| Formula | Space group | System | Functional | Remark | Result |
|---|---|---|---|---|---|
| In-Ga-Zn oxide (amorphous, 3:2:1 metal atomic ratio) | - | In atom (bonded to 6 O and 1 H; to 6 O without the defect; 2.37 Å from the defect) at an O vacancy holding one H (charge -1; as H on metal; the missing O was bonded to 2 In and 1 Ga; nearest metals Ga at 1.7 Å, In at 1.8 Å, In at 2.2 Å, Ga at 3.1 Å and Ga at 3.4 Å) | r²SCAN | not checked against measurements; a learned potential made the glass; it may ionize in a larger cell; metals trap two of the electrons, and in HSE06 such forms are almost never as stable as charge +1; without the cell's charged background, about 0.2 eV higher per unit of positive charge; with the core hole its sign may differ | initial-state In 1s binding-energy shift (relative to its element's mean in the defect-free film) -0.14 eV; initial-state In 1s binding-energy shift (relative to the same atom without the defect) -0.02 eV |
| [Bi(C₄H₅O₆)(H₂O)₇]²⁺(aq) | - | square antiprismatic, singlet, ligand bound by 1 carboxyl O, protonated at alcohol O ×2 and carboxyl O; ligand, in any protonation state: L-tartrate | B3LYP-D4/C-PCM with no outer waters | - | O-H bond length of the most positive H 0.977 Å; zero-point energy 719.2 kJ/mol; coordination number of Bi 8 |
| step Si₃H₈* → SiH₃SiH₂SiH₂* + H* on O-precovered CsCl-type RuSi(110) (Ru/Si termination, 12.3 O nm⁻²) | - | 0.97 nm² of surface per periodic cell | rev-vdW-DF2 | this method missed its lab check on clean surfaces' barriers; the surface itself rearranges; an adsorbed state may be short-lived; the layer rearranges into a lower form than its reference; the layer has a lower arrangement that the search missed; counts from the reactant's rearranged layer; the search may have missed a lower arrangement of the layer; may include a further rebuilding of the surface | reverse activation barrier from the separately adsorbed products 0.65 eV |
| In-Ga-Zn oxide (amorphous, 5:1:6 metal atomic ratio) | - | metal with a share of the trapped electrons at interstitial H (charge -1; with two electrons trapped on metals) | r2SCAN ΔSCF | not checked against measurements; a learned potential made the glass; without the cell's charged background, about 0.2 eV higher per unit of positive charge; most sites may ionize in a larger cell; some sites aren't minima in HSE06; most sites include a lasting rearrangement of the glass; most sites are probably less stable than at charge +1 | core-level Zn 2p binding-energy shift (relative to its element's mean in the defect-free film, mean over 12 sites where that is Zn) -0.11 eV; core-level Zn 2p binding-energy shift (relative to its element's mean in the defect-free film, lowest of 12 sites where that is Zn) -0.53 eV; core-level Zn 2p binding-energy shift (relative to its element's mean in the defect-free film, highest of 12 sites where that is Zn) 0.35 eV |
| β-Ga₂O₃ | C2/m, no. 12 | substitutional K on the Ga site (K_Ga), charge -2, on the Ga site with 6 O at 1.94 to 2.07 Å, atom: Ga with 4 O at 1.76 to 1.87 Å, 3.4 Å from the defect | PBEsol ΔSCF on r2SCAN geometries | such values missed their lab check, which had only other elements | core-level Ga 2p binding-energy shift (relative to the same site in the perfect crystal) -0.88 eV; core-level Ga 2p binding-energy shift (relative to the mean over Ga's sites in the perfect crystal) -0.81 eV |
| third saddle point along the aqueous F⁻-mediated Si-N bond breaking of Si(NH₂)₃-NH₂ (cluster model for silicon nitride) | - | 1 further explicit water, etchant at 1 mol/L, associative path; at this point: Si-N breaks | B3LYP-D4/C-PCM | - | Si-N distance (bond to the leaving group) 2.626 Å; magnitude of the imaginary frequency 112 cm-1 |
| metathesis reaction HfI₄ + BCl₃ → HfClI₃ + BCl₂I in the gas phase | - | - | ωB97M-V//ωB97X-D3(BJ) | not checked against measurements | transition-state enthalpy at 298 K (relative to the separated reactants, singlet path, step 2 of 2) 24.7 kJ/mol |
| H interstitial close to the Ge(001)/SiO₂ interface | - | 0.4 Å from interface 2 in a-SiO₂, bonded to 1 O for q = +1 and to 1 O for q = -1 | HSE06 | one site in one model; includes a wider rearrangement of the stack; its rebonding leaves an atom further out short of a bond; the H stays a proton, with its electrons on the stack's own atoms; its depth differs with its charge; this method missed its lab check; includes rebonding | mass-weighted displacement ΔQ between the charge states (+1/-1) 13.6 amu^½ Å |
| diffusion of the pair of substitutional Ni and a vacancy on Si sites along the (114)[1-10] symmetric tilt grain boundary in C11b MoSi2 | - | - | PBEsol | not checked against measurements | migration barrier (along [1-10]) 1.74 eV; migration barrier (along [22-1]) 4.48 eV; migration barrier in the easiest direction minus the bulk's 1.30 eV |
| wurtzite Al₀.₆₇Sc₀.₃₃N(0001) film sandwiched between Ti-terminated TiN(111) electrodes under short-circuit conditions | - | 8 cation planes thick, ordered alloy with zigzag chains of the rarer cation, rock-salt TiN strained to fit the film, abrupt single-domain model, with Pt in place of the metal of the electrode's first plane at its top interface, polarized toward the top interface, at the interface that the polarization points toward | r2SCAN+rVV10 | not checked against measurements; the electrode is strained by up to 5.6%; an electrode reconstructed | areal density of contacts from the film's Sc to the electrode's Pt 14.5 per nm²; shortest length of contacts from the film's Sc to the electrode's Pt 2.52 Å; mean length of contacts from the film's Sc to the electrode's Pt 3.08 Å |
| a Ga vacancy near the interface of Al2O3 on Ga-terminated GaAs(001) | - | 0.8 Å into the GaAs from interface 1, the upper cation-terminated (001) face of GaAs against Al2O3, at a site bonded to 2 As + 2 O | r²SCAN | one site in one model; includes a wider rearrangement of the stack; not converged with the cell's size; the same calculation in HSE06 missed its lab check | transition level above valence band of GaAs (+1/-1) 0.01 eV |
| polar Pca2₁ phase of ZrO₂ with 6.25 cat.% La and 3.12 cat.% Mo | - | zero external stress, single Zr₂₉La₂MoO₆₄ SQS cell, concerted ferroelectric switching by O migration across the cation layers via Pbcm | LDA | the same calculation in r2SCAN+rVV10 missed its lab check; real films switch at far lower fields | intrinsic coercive field from the path's steepest slope (forward) 14.3 MV/cm; intrinsic coercive field from the path's steepest slope (backward) 14.7 MV/cm |
| Y₂O₃ glass | - | reaction Y-O + H2 → Y-H + H-O of one molecule with one Y-O bond, average of 2 typical bonds | r2SCAN on r2SCAN+rVV10 geometries | the same calculation in r2SCAN+rVV10 missed its lab check on reaction energies; a learned potential made the glass; the search is unsure in glasses with a metal; many such bonds gave no path; at some sites the attacked bond doesn't fully break | reaction energy (from the free gas and the empty glass, negative if favourable) 1.04 eV |
| monoclinic HfO₂ | - | Zr–Mg complex (Zr_Hf–Mg_Hf), charge -1, spin 1/2, about C1 symmetry, nucleus: O with 2 Hf at 2.16 to 2.23 Å and 1 Mg at 2.17 Å, with the most spin | PBEsol on HSE06 geometries | this charge is never the stable one | isotropic ¹⁷O hyperfine coupling a -21.2 MHz; axial ¹⁷O hyperfine coupling b (A∥ = a + 2b) -86.0 MHz; quadrupole coupling eQVzz/h of ¹⁷O -9.46 MHz; net spin on the atom (in its Voronoi cell) 0.593 electrons |
| interstitial H near the interface of amorphous La2O3 on amorphous SiO2 | - | 5.5 Å into the amorphous La2O3 from interface 1, bonded to 1 La + 1 O at charge +2, bonded to 4 La at charge -1 | HSE06 | one site in one model; its depth differs with its charge | net spin moment (charge state +1) 0.00 μB; length of the H atom's shortest bond, to O (charge state +1) 0.982 Å; intrinsic atomic orbital (IAO) charge of the H atom (charge state +1) 0.36 e |
| tetragonal-phase (P4mm) BaTiO₃ (001) capacitor with a SrO-ended SrRuO₃(001) lower electrode and a Pt(001) upper electrode, shorted | - | 17 cation planes thick, ending in TiO2, cubic perovskite SrRuO3 and fcc Pt strained to fit the film, abrupt single-domain model, polarized away from the top interface, reached by spontaneous reversal from the opposite polarity, planes counted from the interface that the polarization points away from | r2SCAN+rVV10 | not checked against measurements | out-of-plane polar cation-anion offset in cation plane 13 0.13 Å; out-of-plane polar cation-anion offset in cation plane 14 0.11 Å; out-of-plane polar cation-anion offset in cation plane 15 0.13 Å; out-of-plane polar cation-anion offset in cation plane 16 0.12 Å; out-of-plane polar cation-anion offset in cation plane 17 0.09 Å |
| hydroxylated (0001) slab of wurtzite ZnO (bridging OH: 5.6 nm⁻²) | - | surface O atom (bonded to 2 Zn, and to Ga of the adsorbate; 0.2 Å above the adsorbate-free surface's top heavy atom) beside the adsorbed product of the step O-GaMe2* + H2O → O-GaMe(OH)* + CH4 (earlier: GaMe3 binds at O-H and loses Me as CH4), adsorption density 0.92 nm⁻² | r2SCAN ΔSCF on r2SCAN+rVV10 geometries | its lab check passed, but had no case like this; the slab has an unscreened polarization field; the slab's own field lowers the top's lines by roughly 0.2 eV against the substrate's; the product may have lower forms | core-level O 1s binding energy (from the vacuum level of the adsorbate-free surface, calibrated to one measured line) 532.56 eV; core-level O 1s binding-energy shift (relative to the substrate's own line) -0.72 eV; initial-state part of the O 1s shift (relative to the substrate's own line) -0.93 eV |
| Cu | Fm3̄m, no. 225 | periodically ordered alloy containing 1 Pd_Cu per 16 Cu lattice sites, neutral Im-3m Cu₁₅Pd cell, [110] uniaxial tensile loading, all other stresses relaxed to zero | r²SCAN | - | distance between the Cu-Cu neighbours that the load stretches most (at 8.8% tensile strain) 2.786 Å; distance between the Cu-Cu neighbours that the load stretches most (at 10% tensile strain) 2.827 Å |
| a-SiO₂ with 4.1 OH/nm² | - | reaction O-SiMe2(NMe2)* + H2O → O-SiMe2(OH)* + HNMe2 (co-reactant's ligand exchange; following O-H* + SiMe2(NMe2)2 → O-SiMe2(NMe2)* + HNMe2; the grafted Si is bonded to one O of the surface), cell cross-section 1.45 nm² parallel to the surface | ωB97M-V//r2SCAN+rVV10 with a CCSD(T) cluster correction | r2SCAN+rVV10 missed its lab check on barriers; a higher saddle may lie on the way; one patch of a glass that a learned potential made; the saddle covers only a later part of the step; the saddle covers only part of the step | reverse barrier (largest rise from a minimum to a saddle) 0.95 eV |
| tetragonal Al₃Hf | I4/mmm, no. 139 | substrate-free layer, 2.96 nm thick, parallel to the (101) plane, D0₂₂ structure, 33 atomic layers, Al-terminated on both faces with the cut 0.90 Å above the next Al layer, 300 K, current along [11̄1̄] | RPBE on rescaled r2SCAN geometries | not checked against measurements; partly reconstructed from the ideal cut | ballistic conductance per width (Fermi level shifted by -0.2 eV) 17.5 G₀/nm; ballistic conductance per width (Fermi level shifted by -0.1 eV) 16.2 G₀/nm; ballistic conductance per width (Fermi level shifted by +0.1 eV) 13.4 G₀/nm; ballistic conductance per width (Fermi level shifted by +0.2 eV) 11.9 G₀/nm |
| Si(110), with one H on each top Si atom | - | etch step (*Si)(*SiH)SiF2 + HF(g) + HF(g) → (*Si)SiF3 + *SiH2 + HF(g) (HF breaking the Si-Si chain bond, with a second HF as the proton's relay; once the site has reacted with 1 HF), 1.25 nm² cell | r2SCAN+rVV10 | its k-points omit Γ, so the gap may be too wide; other bonds change too | highest occupied level of the slab (after the step, with any gaseous product gone, relative to vacuum) -5.65 eV; lowest unoccupied level of the slab (after the step, with any gaseous product gone, relative to vacuum) -3.65 eV |
| layered hexagonal (held flat) GaN with Ca on 8.33% of the cation sites and Ti on 8.33% of the cation sites | - | clamped to the wurtzite phase's (0001) plane at +2% biaxial strain, one quasi-random Ga40Ca4Ti4N48 cell | r²SCAN | not checked against measurements | energy relative to the wurtzite film 363.5 meV per formula unit |
| the aqueous cleavage of the Si-Si bond of SiH3-SiH3 (a cluster model of silicon) by F⁻ | - | 1 further explicit water, etchant at 1 mol/L, associative path | DLPNO-CCSD(T)/CBS//B3LYP-D4 plus ωB97M-V/SMD solvation | this method missed its lab check; rough, as its top isn't a saddle; with so few waters the barrier may be far off | Gibbs energy barrier at 25 °C (largest rise from the reactants or any minimum reached first) 49.7 kJ/mol; log10 of the Eyring rate per bond in s⁻¹ (25 °C, 1 mol/L of etchant) 4.1 |
| CH₃N/RuAl(110) with mixed Al/Ru termination | - | - | optB88-vdW//rev-vdW-DF2 | the same calculation in rev-vdW-DF2 missed its lab check | formation energy (against CH4(g), NH3(g) and H2(g)) 0.10 eV |
| (100) surface of HfF₄ | - | ligand transfer F* + SiCl4 → Cl* + SiFCl3, which hands Cl to a top Hf atom (originally bonded to 6 F; already with 1 Cl in place of as many F), simulation cell with a 1.52 nm² cross-section parallel to the surface | transition-state theory on HSE06-D3(BJ)//r2SCAN+rVV10 | r2SCAN+rVV10 missed its lab check on barriers | log10 of the rate of crossing the barrier in s⁻¹ (from the gas at 1 Torr, per free site, 150 °C) -4.5; log10 of the rate of crossing the barrier in s⁻¹ (from the gas at 1 Torr, per free site, 250 °C) -3.6; log10 of the rate of crossing the barrier in s⁻¹ (from the gas at 1 Torr, per free site, 350 °C) -2.9; log10 of the rate constant of crossing the barrier in s⁻¹ (from the adsorbed state, 150 °C) 0.9; log10 of the rate constant of crossing the barrier in s⁻¹ (from the adsorbed state, 250 °C) 2.9; log10 of the rate constant of crossing the barrier in s⁻¹ (from the adsorbed state, 350 °C) 4.3 |
| an intermediate of the gas-phase ligand exchange WBr5 + TiCl4 → WBr4Cl + TiBrCl3 | - | doublet, with both the old and the new bonds | ωB97X-D3(BJ) | - | Ti-Br distance (bond that the reaction forms) 2.67 Å; Ti-Br Mayer bond order (bond that the reaction forms) 0.53 |
| polar orthorhombic ZrO₂ (space group 29) with cation-site Nd at 6.25% and compensating O vacancies on 1.56% of the O sublattice | - | (111) layer biaxially strained by -2%, one Zr₃₀Nd₂O₆₃ quasirandom cell, no configurational averaging | r2SCAN+rVV10 | not checked against measurements | lattice constant a 5.245 Å; lattice constant b 5.063 Å; lattice constant c 5.112 Å |
| monoclinic ZrO2 | P21/c | Si on Zr's site next to a vacancy of O, charge +1, spin 1/2, on the O site with 3 Zr at a mean 2.09 Å, about C1 symmetry, nucleus: Zr with 6 O at 2.03 to 2.29 Å, with the most spin | DD-PBE0 on HSE06 geometries | hardly checked against measurements for such a metal; this charge is never the stable one; the orbital term is left out, and may be large; the isotropic part lacks core polarization | axial ⁹¹Zr hyperfine coupling b (A∥ = a + 2b) -16.1 MHz |
| In-Ga-Zn oxide (amorphous, 1:4:1 metal atomic ratio) | - | In atom (neighbours O at 2.04, 2.06, 2.17, 2.22 and 2.57 Å; nearest metal Ga at 3.23 Å; 4.25 Å from the defect) at an O vacancy holding one H (charge 0; as H on metal; the missing O was bonded to 1 In, 1 Ga and 1 Zn; nearest metals In at 1.9 Å, Ga at 1.9 Å, Zn at 2.3 Å, Ga at 3.5 Å and Ga at 3.7 Å) | HSE06 on r2SCAN geometries | not checked against measurements; a learned potential made the glass; it may ionize in a larger cell; this method's Ga and In couplings were 30 to 70% too small in two measured radicals; the isotropic part lacks core polarization; this form is never the stable one in HSE06 | isotropic ¹¹⁵In hyperfine coupling 849 MHz; principal ¹¹⁵In hyperfine value (smallest in size) 843 MHz; principal ¹¹⁵In hyperfine value (middle in size) 846 MHz; principal ¹¹⁵In hyperfine value (largest in size) 858 MHz |
| H interstitial in an amorphous In-Ge mixed oxide (In:Ge = 5:1 by moles of metal) | - | realization no. 1 of the 155-atom cell, electron chemical potential at the CBM, atomic reference ½H₂ | HSE06 | a learned potential made the glass; not checked against measurements | formation energy at the most stable site (charge +1) -1.09 eV; formation energy at the most stable site (charge -1, counting only the hydride at -1) 1.27 eV |
| bixbyite In₂O₃ | Ia3̄, no. 206 | O–Zr complex (Oᵢ–Zr_In), charge -1, C1 symmetry, local vibrational mode: the 3rd highest of 5, mostly of atoms other than the defect's O | r²SCAN | its lab check passed, but had no case like this; may lie within the host's longitudinal optical band | isotope shift of the harmonic wavenumber (¹⁸O in place of ¹⁶O at the defect's O) -3.4 cm-1; isotope shift of the harmonic wavenumber (¹⁸O in place of ¹⁶O at an O 2.46 Å from the defect's O) -6.7 cm-1 |
| the gas-phase ion-pair formation e⁻ + Ru(vtms)(CO)4 → Ru(vtms)(CO)3⁻ (rearranged) + CO⁺ + e⁻ | - | vtms: vinyltrimethylsilane | r2SCAN-D4//ωB97X-D3(BJ) | not checked against measurements | thermochemical threshold energy at 0 K 13.34 eV |